* RbF2 [No. 139]: r2SCAN calculated electronic band gap 0.00 eV
* PtCoNiCu3 [No. 8]: r2SCAN calculated electronic band gap 0.00 eV
* Sc4FeCo3 (100) [No. 139], 10.8 Å film: HISS calculated electronic band gap 0.00 eV
* Ru2CuAl3 (100) [No. 129], 4.2 Å film: HSE12s calculated electronic band gap 0.00 eV